Simulation summary

clean W(110), reaction WF6 → WF5* + F* at a full inhibitor layer of acetic acid (bound by AcOH → C2H3O2* + ½ H2; 7.4 per nm²), less one molecule per cell,, lateral cell area 1.48 nm², under 10 Pa of gas by transition-state theory on r²SCAN+rVV10 (remark: not checked against measurements; from a constrained structure, not a true saddle; the inhibitors move aside, over an unknown barrier; with estimated vibrations) -> log10 of the reverse rate constant in s⁻¹ (400 °C) 4.0
clean (100) surface of TiN, reaction [CHO2]* + Mo(CO)6 → [CHO2]Mo(CO)5* + CO at a full inhibitor layer of HCOOH (bound by HCOOH → CHO2* + ½ H2; 5.6 per nm²), lateral cell area 1.78 nm², under 10 Pa of gas by transition-state theory on r²SCAN+rVV10 (remark: not checked against measurements; from a constrained structure, not a true saddle; with estimated vibrations) -> log10 of the reverse rate constant in s⁻¹ (250 °C) 6.3, log10 of the reaction probability per collision (250 °C) -20.1